We ran r2SCAN ΔSCF on r2SCAN+rVV10 geometries on a C atom (in C11H10Co2O5; bonded to O and Co, and to Co of the surface) of the adsorbed product of the step CCTBA → CO* + C11H10Co2O5* (CCTBA dissociates at its Co-C bond) on bare (0001)-oriented cobalt surface (adsorbed at a surface density of 1.19 × 10¹⁴ per cm²) (remark: its lab check passed, but had no case like this; the product may have lower forms) and found that its C 1s binding energy (referenced to the Fermi level, calibrated to one measured line) is 285.60 eV. We ran r2SCAN meta-GGA on a Ga atom (bonded to 5 O; 3.98 Å from the defect) at an O vacancy (charge 0; the missing O was bonded to 3 In and 1 Ga; nearest metals In at 2.0 Å, In at 2.1 Å, In at 2.1 Å, Ga at 2.3 Å and Ga at 4.0 Å) in amorphous In-Ga-O with In:Ga = 2:1 (remark: not checked against measurements; a learned potential made the glass; it may ionize in a larger cell; with the core hole its sign may differ) and found that its initial-state Ga 1s core-level shift (CLS) from the mean Ga binding energy in the defect-free film is -0.13 eV and its initial-state chemical shift of the Ga 1s XPS binding energy from the same atom's defect-free value is 0.05 eV. We ran HSE06 ΔSCF on r2SCAN+rVV10 geometries on a C atom (bonded to 3 H and N; one of 4 alike) of intact adsorbed SiMe2(NMe2)2 on hydroxylated (001) face of anatase-phase TiO2 bearing 4.7 terminal OH groups per square nanometer (adsorbed at a surface density of 0.78 × 10¹⁴ per cm²) (remark: not checked against measurements; the real surface's full reconstruction is left out; at best metastable, as a reacted form is lower) and found that its change in C 1s binding energy from that of C bonded to one N and 3 H in bis(dimethylamino)dimethylsilane vapour is -0.48 eV. When a Ga atom (neighbours O at 1.81, 1.85, 1.87 and 1.91 Å; nearest metal In at 3.02 Å) in amorphous phase of In-Ga-Zn-O with 2:1:1 cation stoichiometry (quenched structure 8, no defects) is calculated with HSE06 ΔSCF on r2SCAN geometries (remark: not checked against measurements; a learned potential made the glass), the ΔEB(Ga 2p) with respect to the pristine-film Ga average is 0.11 eV. We ran r2SCAN molecular dynamics on the O PKA in SiO2 (silicon dioxide) (alpha-quartz phase, 2 bonds to silicon, simulation cell of 180 atoms at 0 K, initial velocity roughly 3° from [10-10] and 28° from head-on to a bonded neighbour, Si atom 1.4 Å forward along that line and 0.8 Å off it) and found that its max. PKA displacement (E_PKA = 11.9 eV) is 1.34 Å, its max. PKA displacement (E_PKA = 14.3 eV) is 1.49 Å, its max. PKA displacement (E_PKA = 17.2 eV) is 1.93 Å, its max. PKA displacement (E_PKA = 20.6 eV) is 2.45 Å, its max. PKA displacement (E_PKA = 24.8 eV) is 2.61 Å and its max. PKA displacement (E_PKA = 29.7 eV) is 2.54 Å. When the reaction Rh(C2H4)2(Cp)* → Rh(C2H4)(Cp)* + C2H4* on Rh(111) precovered with 12.7 H per nm² (periodic surface cell of 1.57 square nanometres) is calculated with optB88-vdW//rev-vdW-DF2 (remark: the same calculation in rev-vdW-DF2 missed its lab check on clean surfaces' barriers; any barrier to entering the layer is left out; only an estimate, as no saddle converged), the Ea,app (from the gas-phase reactant) is 0.03 eV. When HfSi2 in Cmcm (C49 structure, axes c < a < b, in tension along [100], other stresses relaxed) is calculated with r2SCAN meta-GGA (remark: past the first instability in r2SCAN), the lowest phonon frequency at 12.5% tensile strain (small-supercell wavevectors, translational modes excluded, negative if imaginary) is -2.86 THz and the lowest phonon frequency at 20% tensile strain (small-supercell wavevectors, translational modes excluded, negative if imaginary) is -5.96 THz. When gaseous Dy(C5H5)2Cl in the saturated vapor over solid Dy(C5H5)2Cl (chain structure, space group P212121, 4 formula units per primitive cell) is calculated with rev-vdW-DF2 (remark: this method missed its lab check on differences between like compounds; melting and decomposition are ignored; this method overstates metal-organics' vapor pressures, on average over tenfold; a very soft mode may overstate the entropy and pressure; this functional's sublimation energies depend on the pseudopotentials), the mole fraction at the temperature giving a vapor pressure of 1 Torr is 0.00011.